Calculated properties

Q: What does r²SCAN+rVV10 give for a Cl atom (in Cl3Ti; bonded to Ti, and to Ir of the surface; one of 2 alike) of the adsorbed product of the step TiCl4 → TiCl3* + Cl* on bare (111)-oriented iridium surface (at a coverage of 0.98/nm²) (remark: the product may have lower forms)?
A: The internuclear distance of the chlorine-titanium bond is 2.30 Å, the Cl–Ir bond length to the surface is 2.47 Å and the height above the topmost non-hydrogen atom of the adsorbate-free surface is 2.6 Å.